{"compound": "ZnO(10-10) (wurtzite), hydroxylated, with 3.0 terminal OH/nm², 3.0 bridging OH/nm² and 3.0 H2O/nm²", "system": "C atom (in C6H18N3Sn; bonded to 3 H and N; one of 6 alike) of the adsorbed product of the step O-H* + Sn(NMe2)4 → O-Sn(NMe2)3* + HNMe2, adsorbed at an areal density of 0.75/nm²", "method": "r2SCAN+rVV10", "remark": "the product may have lower forms", "smallest bonded C–H distance [Å]": 1.09, "largest bond length d(C–H) [Å]": 1.10, "bond distance R(C–N) [Å]": 1.45, "z − z(top heavy atom of the adsorbate-free surface) [Å]": 3.6}
{"compound": "AlN(0001) slab with a mixed top termination of 75% Al–OH and 25% Al–H2O", "system": "C atom (bonded to 3 H and N; one of 8 alike) of intact adsorbed Hf(NMe2)4, adsorbed at an areal density of 1.00/nm²", "method": "r2SCAN+rVV10", "remark": "the slab has an unscreened polarization field; the surface is metastable, as it has a lower form; at best metastable, as a reacted form is lower", "smallest bonded C–H distance [Å]": 1.09, "largest bond length d(C–H) [Å]": 1.10, "bond distance R(C–N) [Å]": 1.46, "z − z(top heavy atom of the adsorbate-free surface) [Å]": 2.9}
{"compound": "monoclinic HfO2(-111) hydroxylated to 2.3 bridged and 2.3 terminal OH groups/nm²", "system": "C atom (in C6H18N3Sn; bonded to 3 H and N; one of 6 alike) of the adsorbed product of the step O-H* + Sn(NMe2)4 → O-Sn(NMe2)3* + HNMe2, adsorbed at an areal density of 0.76/nm²", "method": "r2SCAN+rVV10", "remark": "the product may have lower forms", "smallest bonded C–H distance [Å]": 1.09, "largest bond length d(C–H) [Å]": 1.10, "bond distance R(C–N) [Å]": 1.49, "z − z(top heavy atom of the adsorbate-free surface) [Å]": 1.2}
{"compound": "adsorbate-free W(110)", "system": "C atom (bonded to 2 H and 2 C; one of 2 alike) of intact adsorbed (benzene)(1,3-cyclohexadiene)ruthenium, adsorbed at an areal density of 0.88/nm²", "method": "r2SCAN+rVV10", "remark": "partly dissociated, with a bond stretched by over 18%", "smallest bonded C–H distance [Å]": 1.09, "largest bond length d(C–H) [Å]": 1.10, "length of the shortest carbon–carbon bond [Å]": 1.51, "C-C bond length (max) [Å]": 1.53, "z − z(top heavy atom of the adsorbate-free surface) [Å]": 3.9}